crystal & space group & observed & functional & result \\
\hline
cubic perovskite EuPdH$_{3}$ & - & - & r2SCAN & saturation magnetic polarisation J$_{s}$ 1.49 T; DOS spin polarization at E$_{F}$ 50 % \\
Fe$_{3}$Rh & P4/mmm, #123 & Fe0.75Rh0.25 (alloy): saturation moment per atom = 2.39 μB (0 K) & r2SCAN & saturation magnetic polarisation J$_{s}$ 2.22 T; DOS spin polarization at E$_{F}$ -35 % \\
NiMnF$_{6}$ & R-3, #148 & saturation moment per atom = 0.569 μB (LiSbF6 type, 4.2 K, magnetization vs 1/H) & r²SCAN+U & saturation magnetic polarisation J$_{s}$ 0.64 T \\
UCo$_{4}$B & P6/mmm, #191 & - & r2SCAN & saturation magnetic polarisation J$_{s}$ 0.22 T; DOS spin polarization at E$_{F}$ -61 % \\
Sr$_{4}$ZnTi$_{3}$O$_{12}$ & Im-3m, #229 & - & r2SCAN & saturation magnetic polarisation J$_{s}$ 0.096 T; DOS spin polarization at E$_{F}$ -82 % \\
Pd$_{2}$CrO$_{6}$ & P-1, #2 & - & r²SCAN+rVV10 & saturation magnetic polarisation J$_{s}$ 0.23 T \\
Zr$_{3}$Rh & I-42m, #121 & - & r2SCAN & saturation magnetic polarisation J$_{s}$ 0.037 T; DOS spin polarization at E$_{F}$ 6 % \\
CePt$_{3}$B & P4mm, #99 & - & r2SCAN & saturation magnetic polarisation J$_{s}$ 0.13 T; DOS spin polarization at E$_{F}$ 65 % \\
LiNiPdO$_{4}$ & Imma, #74 & - & r²SCAN+U & saturation magnetic polarisation J$_{s}$ 0.16 T \\
YCrCl6 & C2 & - & r²SCAN+U+rVV10 & saturation magnetic polarisation J$_{s}$ 0.17 T \\
RbAm(CO$_{3}$)$_{2}$ & C2/c, #15 & - & r2SCAN & saturation magnetic polarisation J$_{s}$ 0.49 T \\
RbNi2F6 & Fd-3m & - & r²SCAN+U & saturation magnetic polarisation J$_{s}$ 0.27 T; DOS spin polarization at E$_{F}$ 100 % \\
ZrNbFe4 & F-43m & - & r2SCAN & saturation magnetic polarisation J$_{s}$ 1.03 T; DOS spin polarization at E$_{F}$ 24 % \\
Ni$_{2}$Pd$_{8}$Cu & C2/m, #12 & - & r2SCAN & saturation magnetic polarisation J$_{s}$ 0.34 T; DOS spin polarization at E$_{F}$ -55 % \\
FeRh$_{4}$Si$_{2}$ & R-3m, #166 & - & r2SCAN & saturation magnetic polarisation J$_{s}$ 0.52 T; DOS spin polarization at E$_{F}$ 2 % \\
Cs2Zr7CBr18 & R-3 & - & r²SCAN+rVV10 & saturation magnetic polarisation J$_{s}$ 0.029 T \\
Hf4Fe2In5 & P2/m & - & r2SCAN & saturation magnetic polarisation J$_{s}$ 0.094 T; DOS spin polarization at E$_{F}$ 18 % \\
Zr$_{3}$Cu$_{2}$Zn$_{7}$ & R-3m, #166 & - & r2SCAN & saturation magnetic polarisation J$_{s}$ 0.16 T; DOS spin polarization at E$_{F}$ -22 % \\
Fr$_{2}$RbNiF$_{6}$ & I4/mmm, #139 & - & r²SCAN+U & saturation magnetic polarisation J$_{s}$ 0.060 T \\
CaYGaGe & Amm2 & - & r2SCAN & saturation magnetic polarisation J$_{s}$ 0.030 T; DOS spin polarization at E$_{F}$ 27 % \\
Nb$_{6}$MoCr & I4/mmm, #139 & - & r2SCAN & saturation magnetic polarisation J$_{s}$ 0.096 T; DOS spin polarization at E$_{F}$ -24 % \\
Sr$_{6}$NiPt & P-31c, #163 & - & r2SCAN & saturation magnetic polarisation J$_{s}$ 0.004 T; DOS spin polarization at E$_{F}$ 13 % \\
Fe$_{3}$Ni$_{2}$ & P4/mmm, #123 & Fe0.6Ni0.4 (alloy, L1_0, P4/mmm): saturation magnetisation = 1.847 T (film) & r2SCAN & saturation magnetic polarisation J$_{s}$ 2.01 T; DOS spin polarization at E$_{F}$ -59 % \\
PuRuSb & P-62m, #189 & - & r2SCAN & saturation magnetic polarisation J$_{s}$ 0.84 T; DOS spin polarization at E$_{F}$ 64 % \\